Computed values

Compound; Space group; Functional; Refractive index at long wavelengths; Electronic permittivity; Refractive index at 589 nm; Birefringence at long wavelengths; Birefringence at 589 nm; Abbe number
C8H10ClN3O2; P-1; r2SCAN+rVV10 shifted to the HSE06 gap; 1.74; 3.03; 1.78; 0.255; 0.286; 25